Computed values

formula	symmetry	theory	result
Fr2TaPo3O12	R-3m	DFT (r2SCAN)	states at the Fermi level per eV per atom of its element (Ta 5d) 0.12; states at the Fermi level per eV per atom of its element (Po 6p) 0.021; states at the Fermi level per eV per atom of its element (O 2p) 0.18
Ba₂H₃Br	P-3m1, #164	DFT (r2SCAN)	electron effective mass 0.54 m_e